{"compound": "reduced-density amorphous InGaZnO4 (ρ = 5.24 g cm⁻³)", "system": "O atom (bonded to 2 In and 1 Zn; 3.57 Å from the defect) at an O vacancy (charge 0; the missing O was bonded to 1 In, 1 Ga and 1 Zn; nearest metals In at 1.4 Å, Ga at 1.4 Å, Zn at 2.6 Å, Zn at 3.4 Å and Zn at 3.5 Å)", "method": "HSE06 on r²SCAN geometries", "remark": "such values missed their lab check; a learned potential made the glass", "¹⁷O quadrupole coupling C_Q (eQV_zz/h) [MHz]": 4.29}